Simulation summary

We ran r²SCAN on r²SCAN+rVV10 geometries on an isolated TiO2(101) slab of 6 cation layers cleaved from bulk anatase (I41/amd) (2×1 cell with bare faces: 1 Al substituted for Ti, 1 H_i, 39 Å² cell, dopant layer = 2nd cation layer from the surface) (remark: the same calculation in r2SCAN+rVV10 missed its lab check) and found that its E_seg (referenced to the film center, negative if favorable) is -0.096 eV per Al.